MACE-MPA-0 (machine-learned potential) predicts that Ba₂RuTlO₆ [Fm3̄m] (remark: not the ground state) has a longitudinal speed of sound in a polycrystal of 4.834 km/s, a transverse speed of sound in a polycrystal of 2.528 km/s and an elastic Debye temperature of 339.9 K. MACE-MPA-0 (machine-learned potential) gives MgHgSn2As3P [P1] a volume of 28 Å³/atom. PBEsol+SOC gives NaCaLuH₆ [P6̄] a hole mass (harmonic mean over directions) of 1.556 m_e. hybrid DFT (HSE06) predicts that ScInO3 [P63/mmc] has a lowest optical phonon at the zone centre (negative if imaginary) of -96.86 cm⁻¹. evGW@r2SCAN gives TlOCl [Pmmn] a theoretical band gap of 1.9 eV. HISS gives MgTi₂Rh [P4mm] (at 6 GPa) a volume of 16 Å³/atom. DFT (LDA) predicts that Cd₃BiI₃ [Pm] has an energy of formation of -0.5 eV/atom. hybrid DFT (HSE06) predicts that Pb2Cd2S3Te [Cm] has an energy of formation of -0.5 eV/atom. DFT (PBEsol) gives Ta₂WSi₂ [P4/mbm] (remark: without LO-TO splitting) a top optical phonon of 479 cm-1. DFT (PBEsol) gives AlCo₃Pt₂ [P2/m] (cell parameters taken from FeCo₃Pt₂) a lowest optical phonon at the zone centre (negative if imaginary) of 65.34 cm⁻¹. BEEF-vdW predicts that KNa₂Ag₃SbP [R3m] has a mean electron mass of 0.28 m_e. DFT (PBEsol) predicts that GaAlAsBi [P3m1] (remark: doubtful; metallic, and in good metals electrons carry most of the heat; the lattice part leaves out scattering by electrons, so may be too high) has a lattice thermal conductivity along the c axis at 300 K of 2.542 W/(m K).